First-principles data

We ran LAK on r²SCAN geometries on an O atom (bonded to 3 Ga at 1.83 to 1.95 Å) in amorphous InGaZnO₄ cooled from the melt at 270 K/ps (defect-free, quenched sample 5) (remark: such values missed their lab check; a learned potential made the glass) and found that its quadrupole coupling C_Q of ¹⁷O is 3.42 MHz.